Computed values

Task: estimate the r2SCAN result for Bi17W3O34 (space group P1).
Answer: bulk modulus B0 50 GPa